Compound; Symmetry; Case; Method; Remark; Result
Ba2Sr2CuAgSb2; P-4m2, tetragonal; -; r²SCAN; -; "density 5.396 g/cm³; mean distance to the nearest neighbour 3.502 Å; mean distance from Ag to its 8 nearest neighbours 3.518 Å; mean distance from Cu to its 8 nearest neighbours 3.501 Å"
Ta2NbIr; P42/mmc, tetragonal; Nb_{Ir}^×, 32-atom cell; OFR2; -; density of states within about 0.4 eV of the Fermi level 0.644 states/eV per atom
K2AuBr4; P4/mmm, tetragonal; V_{Br}^×, 28-atom cell, from the pure elements; HSE; doubtful: it includes the strain energy of another functional's geometry; formation energy 0.68 eV
Tl2HgSiTe4; I-42m, tetragonal; V_{Hg}^×, 32-atom cell; r2SCAN+rVV10; doubtful: the moment doesn't fit the electron count, so bands are partly filled on this k-mesh; "net spin moment of the cell 1.132 μB; largest spin moment on one atom 0.114 μB"
TaWS4; Pmmn, orthorhombic; atomically thin sheet, 3 layers; r2SCAN+D3(BJ)+SOC; -; density of states within about 0.2 eV of the Fermi level 0.373 states/eV per atom
MnCoPdAu6; Cm, monoclinic; -; r²SCAN; -; volume 16.4 Å³/atom
LaCrCl3F3; Fmm2, orthorhombic; -; HSE; doubtful: the cell and its end members may not have kept one structure; energy of mixing from LaCrF6 and LaCrCl6 in the Fm-3m structure 4.079 meV/atom
TiNbAl6 (010); C2/m, monoclinic; 9.5 Å film; r²SCAN; -; surface energy 2.08 J/m2
Ca2Ru3CoB4; P-4m2, tetragonal; -; r2SCAN+rVV10; -; density of states within about 0.4 eV of the Fermi level 0.434 states/eV per atom
Co5Ga6 (001); Immm, orthorhombic; 6.0 Å film; LDA; -; density of states within about 0.2 eV of the Fermi level 0.700 states/eV per atom
Sc2PdCu; Fm-3m, cubic; O_{i}^×, 32-atom cell; MS0; -; density of states within about 0.4 eV of the Fermi level 0.607 states/eV per atom
Hf2S3; -; (010) film, about 11 Å thick; r²SCAN; -; work function 3.93 eV
Fe12AlGa3; Imm2, orthorhombic; -; GGA-PBEsol; -; mean distance from Al to its 12 nearest neighbours 2.557 Å
PtSnTe; Pca21, orthorhombic; -; GGA-PBEsol; -; "density of states within about 0.4 eV of the Fermi level 0.157 states/eV per atom; shear modulus (Hill average) 56.13 GPa; Young's modulus (Hill average) 144.3 GPa; Poisson's ratio (Hill average) 0.286; longitudinal speed of sound in a polycrystal 4.180 km/s; transverse speed of sound in a polycrystal 2.290 km/s"
BaRuIrAs2; I-4m2; (100) surface, 6.1 Å film; r2SCAN+SOC; -; calculated band gap 0.00 eV
pentamagnesium digallide (001); C2/c, monoclinic; 6.8 Å film; LDA; -; density of states within about 0.2 eV of the Fermi level 0.363 states/eV per atom